First-principles data

## CrIn2SbO8 (space group Cmmm), cell parameters taken from MoIn2SbO8
M06-SX results
theoretical band gap: 1.6 eV

## Rb2NaP (space group P63/mmc), +0.75% biaxial strain in the (0001) plane
rSCAN results
theoretical band gap: 0.6 eV